According to DFT-r2SCAN, an ordered substitutional alloy with Be occupying 1/16 of the Ge sites in Ge in Fd3̄m (neutral Ge15Be cell of symmetry F-43m, in shear on (111) along [11-2], other stresses relaxed) has a volume change (at 21% shear strain) of -0.7 %, a volume change (at 24.5% shear strain) of -1.1 %, a volume change (at 28% shear strain) of -1.4 %, a volume change (at 31.5% shear strain) of -1.9 %, a volume change (at 35% shear strain) of -2.5 % and a volume change (at 38.5% shear strain) of -3.2 %. According to DFT-r2SCAN, ZrO₂ in P2₁/c (baddeleyite structure, axes a < b < c, β = 99°, in tension along [010], other stresses relaxed) has a volume change (at 11.2% tensile strain) of 3.6 %, a volume change (at 11.6% tensile strain) of 4.0 % and a volume change (at 11.9% tensile strain) of 4.9 %. At the DFT-r2SCAN level, an ordered substitutional alloy with Li occupying 1/16 of the Cu sites in Cu in Fm3̄m (neutral Cu15Li cell of symmetry Im-3m, in tension along [110], other stresses relaxed) shows a volume change (at 8.8% tensile strain) of 1.6 % and a volume change (at 10% tensile strain) of 1.5 %. According to DFT-r2SCAN, SrF₂ in Fm3̄m (fluorite-type structure, in shear on (001) along [100], other stresses relaxed) (remark: past the first instability in r2SCAN) has a volume change (at 49% shear strain) of 6.1 %. At the DFT-r2SCAN level, PtAl₂ in Fm3̄m (fluorite-type structure, in tension along [210], other stresses relaxed) (remark: past the first instability in r2SCAN) shows a volume change (at 10% tensile strain) of 2.8 %, a volume change (at 12.5% tensile strain) of 3.5 %, a volume change (at 15% tensile strain) of 4.2 %, a volume change (at 17.5% tensile strain) of 5.2 %, a volume change (at 20% tensile strain) of 6.2 % and a volume change (at 22.5% tensile strain) of 7.2 %. According to DFT-r2SCAN, Ru in Fm-3m (under a constant hydrostatic tension of 2 GPa, in tension along [111], other stresses relaxed, stress and strain counted from the hydrostatic state) has a volume change (at 1% tensile strain) of 0.6 % and a volume change (at 2.5% tensile strain) of 1.6 %.